r2SCAN meta-GGA predicts that the cerium hafnium oxide CeHf3O8 [P1] has an εs of 28.1.
r2SCAN meta-GGA predicts that the (1 0 7) facet of barium lanthanum oxide BaLa2O2 [I4/mmm] has an E_vac − EF of 2.41 eV.
r2SCAN meta-GGA gives the (1 0 1) facet of ruthenium oxide RuO2 [I41/amd] an E_surf of 0.95 J m⁻².
r²SCAN, harmonic gives the Th-Pt-Al compound ThPtAl6 [P4/mmm] (element: Al) a lowest Γ-point optical phonon frequency (r2SCAN, negative if imaginary) of 55 cm^-1, a frequency of the top phonon branch at Γ at the r2SCAN level, ignoring LO-TO splitting of 458 cm^-1, a lowest r2SCAN vibrational frequency among modes that double the unit cell (negative for an imaginary mode) of 12 cm^-1, a frequency of the most unstable phonon mode from r2SCAN (negative, or 0 if all modes are stable) of 0 cm^-1, a maximum phonon energy ħω_max (r²SCAN) of 458 cm^-1 and a first moment of the normalized r2SCAN phonon density of states of 226 cm^-1.
Meep, on r²SCAN gives hcp Ru an image contrast of the mask's dense lines of 91.6 % and a reticle-induced offset in best focus between two pitches of 15.4 nm.
r2SCAN meta-GGA predicts that the manganese nickel silicide MnNiSi2 [P21/m] has a largest local moment of 2.39 Bohr magnetons, a net magnetization of 0.00 T, a spin polarization ratio at the Fermi energy (absolute value) of 0.00 % and a lowest energy among non-FM spin configurations, referenced to FM of -65 meV per magnetic atom.
r²SCAN+rVV10, with independent particles gives the zinc tin antimonide ZnSn2Sb3 [P-4m2] a k_film(193 nm) of 2.09 and a refractive index n of the film at 193 nm of 0.46.
HSEsol gives Ba2GeP2 [P21/c] an enthalpy of formation of -0.99 eV per atom.
r²SCAN+rVV10 predicts that FeCo4Al [P3m1] has a net spin moment of 1.61 μ_B/atom.
r2SCAN meta-GGA gives Sc4Co4Ge7 [I4/mmm] a density of 6.78 g/cc, an energy above the convex hull of competing phases of -9 meV/atom, a cohesive energy of 4.71 eV per atom and a density of states at the Fermi level of 0.51 per eV per atom.
r²SCAN with the coupling to phonons predicts that Ba2AuIn5 [Amm2] has a linear specific heat coefficient at the r2SCAN level of 10.57 mJ/(mol K²).
AMSET (r²SCAN's bands fitted to HSE06's, with spin-orbit coupling) predicts that the mercury zinc selenide HgZn2Se3 [Cc] has a relative contribution of polar optical phonons to hole scattering in the pure crystal at 300 K of 97 %, a p-type power factor anisotropy at 300 K (AMSET, best-axis peak over worst-axis value at the same doping) of 1.1, a maximum p-type power factor along the best axis at 300 K from AMSET of 18.9 μW/(cm K²), a p-type conductivity at p = 10¹⁹ cm⁻³ and 300 K (AMSET) of 74 S/cm and a μh (p = 10¹⁹ cm⁻³, 300 K, AMSET) of 46 cm²/Vs.
HSE06 hybrid DFT predicts that BaSiO3 [I41/a] has a mean atomic volume of 13.9 Å^3/atom.
r2SCAN meta-GGA gives the La-Ni-Pt compound LaNi4Pt [Cmmm] a net spin moment of 0.29 μ_B/atom.
r2SCAN meta-GGA gives CdS2O3·2H2O [P21/c] a high-frequency relative permittivity of 3.01.
the Boltzmann equation for a metal (r²SCAN, scaled by Ziman's formula, with PBEsol's spin-orbit correction) predicts that nisbite (NiSb2) has an electrical resistivity due to phonon scattering at 77 K in the Ziman approximation, using r2SCAN with any correction for spin-orbit interaction of 2.63 uOhm cm.